Computed values

low quartz (silicon(IV) oxide), N-Na pair (N_O–Na_i), charge +1, spin 1/2, about C1 symmetry, nucleus: O with 2 Si at 1.61 Å, 2.67 Å from the atom with the most spin | PBEsol on HSE06 geometries | isotropic ¹⁷O hyperfine coupling a: -10.3 MHz | axial ¹⁷O hyperfine coupling b (A∥ = a + 2b): -6.99 MHz | quadrupole coupling eQVzz/h of ¹⁷O: -4.85 MHz | net spin on the atom (in its Voronoi cell): 0.041 electrons
Mn ad-cluster of 2 atoms on Cu(100), lowest-energy isomer identified, without surface reaction | GGA-PBEsol (remark: the same calculation in r2SCAN+rVV10 missed its lab check) | binding energy per atom against isolated adatoms (positive if bound): 0.21 eV | energy to detach one atom as an isolated adatom: 0.43 eV | binding energy per atom against free atoms (positive if bound): 3.26 eV
diamond-cubic Ge (space group Fd-3m), Y on Ge's site, at the measured lattice, charge 0, spin 1/2, about C3v symmetry, nucleus: Y with 10 Ge at 2.69 to 3.58 Å, part of the defect, 3.58 Å from the atom with the most spin | HSE (remark: this charge is never the stable one; probably depends on the cell's size; sensitive to the k-mesh) | net spin on the atom (in its Voronoi cell): 0.010 electrons | net s spin on the atom (in its PAW sphere): 0.010 electrons | net p spin on the atom (in its PAW sphere): 0.007 electrons | net d spin on the atom (in its PAW sphere): -0.008 electrons | net f spin on the atom (in its PAW sphere): 0.003 electrons
transition state of the gas-phase abstraction Rh(EtCp)(cod) + OH → Rh(cyclo[C(CH2CH2)CHCHCHCH])(cod) + H2O, doublet path; cod: 1,5-cyclooctadiene | ωB97X-D3(BJ) | C-H distance (breaking bond): 1.20 Å | C-H Mayer bond order (breaking bond): 0.71 | O-H distance (forming bond): 1.36 Å | O-H Mayer bond order (forming bond): 0.36
interstitial O near the interface of SiO2 on the polar faces of 4H-SiC, 2.2 Å into the 4H-SiC from interface 2, the C face, (000-1), of 4H-SiC against SiO2, bonded to 3 Si at charge +2, bonded to 1 C + 2 Si at charge -2 | HSE (remark: one site in one model; involves a charge that breaks a bond of the interface's own) | net spin moment (charge state -2): 0.00 μB | length of the O atom's shortest bond, to C (charge state -2): 1.405 Å | intrinsic atomic orbital (IAO) charge of the O atom (charge state -2): -0.69 e
HCOOH* → COOH* + H* on EtCp-precovered Ru(10-15) (1.8 EtCp/nm²), 1.69 nm² surface supercell | optB88-vdW//rev-vdW-DF2 (remark: the same calculation in rev-vdW-DF2 missed its lab check on clean surfaces' barriers; any barrier to entering the layer is left out; the saddle is mainly another motion than the bond's breaking) | energy of the transition state relative to the gas-phase reactant: -1.17 eV
cubic scandium sesquioxide (space group Ia-3), migration of the Al_Sc–V_Sc pair, path: the lowest for long-range travel, charge -3 | r²SCAN (remark: a rival form or path lies close; the pair may not be bound; not checked against measurements) | lowest principal value of the saddle's elastic dipole less the ground state's orientation average (positive if it expands the crystal): -8.6 eV | middle principal value of the saddle's elastic dipole less the ground state's orientation average (positive if it expands the crystal): 0.7 eV | highest principal value of the saddle's elastic dipole less the ground state's orientation average (positive if it expands the crystal): 9.0 eV
TiC(100)-supported Ni_6 cluster (bare support), lowest-energy isomer identified, without surface reaction | RPBE (remark: the same calculation in r2SCAN+rVV10 missed its lab check; the program warned about an electronic state) | binding energy per atom against isolated adatoms (positive if bound): 0.65 eV | energy to detach one atom as an isolated adatom: 0.51 eV | energy per atom relative to the bulk metal: 0.66 eV | binding energy per atom against free atoms (positive if bound): 3.47 eV | energy to split into adsorbed clusters of 4 and 2 atoms: 0.84 eV | energy to split into adsorbed clusters of 3 and 3 atoms: 1.42 eV
indium mononitride, Re atom occupying an In lattice site | DD-RSH-CAM + a hydrogenic model with r2SCAN's band mass (remark: an unsure finite-size correction; spin-orbit coupling matters here, and is left out; less sure for a partly filled d or f shell; this method missed its lab check) | transition level above valence band (+4/+3): 0.60 eV | transition level below conduction band (+4/+3): 0.09 eV | transition level above valence band (+3/+2): 0.63 eV | transition level below conduction band (+3/+2): 0.05 eV | transition level above valence band (+2/+1): 0.66 eV | transition level below conduction band (+2/+1): 0.02 eV
sphalerite (zinc monosulfide), Cu-vacancy pair (Cu_Zn–V_Zn), ground-state configuration along the migration path | HSE (remark: not checked against measurements) | relaxation volume (charge -2, Fermi level at the valence band top): -8.2 Å³ | relaxation volume (charge -2, Fermi level at the conduction band bottom): -28.5 Å³
reaction Al(N(CH3)2)2(Me-amd)* → Al(N(CH3)2)(Me-amd)* + N(CH3)2* on Al-terminated Ni2Al3(10-11), Me-amd: N,N'-dimethylacetamidinate | harmonic transition-state theory on rev-vdW-DF2 (remark: this method missed its lab check on barriers; the barrier may be far too high, as the path may not begin at the reactant's lowest pose) | log10 of the forward rate constant in s⁻¹ (200 °C): 5.9 | log10 of the forward rate constant in s⁻¹ (300 °C): 7.5 | log10 of the forward rate constant in s⁻¹ (400 °C): 8.7 | log10 of the backward rate constant in s⁻¹ (300 °C, per site at unit coverages): 3.2 | log10 of the reaction probability per collision from the gas (300 °C): 0.0
monoclinic ZrO2 (space group P21/c), Mn on Zr's site, charge +1, spin 2, about C1 symmetry, nucleus: Mn with 6 O at 1.83 to 2.05 Å, part of the defect and with the most spin | r2SCAN on HSE06 geometries (remark: transition-metal guests' couplings missed their lab check; the orbital term is left out, and may be large) | isotropic ⁵⁵Mn hyperfine coupling a: -86.3 MHz | axial ⁵⁵Mn hyperfine coupling b (A∥ = a + 2b): 5.18 MHz
hydroxylated monoclinic HfO2(-111) with terminal and bridging OH densities of 2.3 and 2.3 nm⁻² respectively, band of the O-H stretch of hydrogen-bonded OH bonded to two Hf (one mode per cell) at the reacting site before the step O-H* + AlEt3 → O-AlEt2* + C2H6, 1.3 nm² supercell | rev-vdW-DF2 (remark: such values missed their lab check in r2SCAN+rVV10) | harmonic wavenumber: 2949 cm-1
amorphous mixed oxide of indium, gallium and zinc in the atomic proportions 1:4:1, O atom (bonded to 1 In, 2 Ga and 1 Zn; 2.51 Å from the defect) at an O vacancy holding one H (charge -1; as H on metal; the missing O was bonded to 1 In, 1 Ga and 1 Zn; nearest metals Zn at 2.2 Å, Ga at 2.2 Å, In at 2.5 Å, Ga at 2.8 Å and Zn at 3.1 Å) | LAK on r2SCAN geometries (remark: such values missed their lab check; a learned potential made the glass; it may ionize in a larger cell; metals trap two of the electrons, and in HSE06 such forms are almost never as stable as charge +1) | quadrupole coupling C_Q of ¹⁷O: -1.47 MHz
(111)-oriented polar orthorhombic Hf0.5Zr0.5O2 (space group Pca2_1) between short-circuited (0001)-oriented ruthenium electrodes, 6 cation planes thick, ordered alloy, hcp Ru strained to fit the film, abrupt single-domain model, polarization counted from cubic fluorite, with W in place of the metal of the electrode's first plane at its top interface, polarized away from the top interface, at the interface that the polarization points toward | r2SCAN+rVV10 (remark: not checked against measurements) | areal density of contacts from the film's O to the electrode's Ru: 6.6 per nm² | shortest length of contacts from the film's O to the electrode's Ru: 2.04 Å | mean length of contacts from the film's O to the electrode's Ru: 2.09 Å | areal density of contacts from the film's Zr to the electrode's Ru: 17.7 per nm² | shortest length of contacts from the film's Zr to the electrode's Ru: 2.95 Å | mean length of contacts from the film's Zr to the electrode's Ru: 3.39 Å
clean Ag(111) single-crystal surface, ordered monolayer of the phosphonic acid C11H26NO3P (R-PO(OH)2 → RPO3H* + ½ H2, R = 11-aminoundecyl), grafting density 3.47 molecules/nm², 1 per simulation cell | r2SCAN+rVV10 on rev-vdW-DF2 geometries (remark: this kind of calculation missed its lab check; such changes were mostly too negative) | change in work function on coating: -1.15 eV